{"formula": "TiTl4O4", "sg": "No. 14", "xc": "DFT-r2SCAN", "net magnetic moment [μB per atom]": 0.00}
{"formula": "Fe4MnN5", "sg": "No. 119", "xc": "DFT-r2SCAN", "formation energy [eV per atom]": -0.21}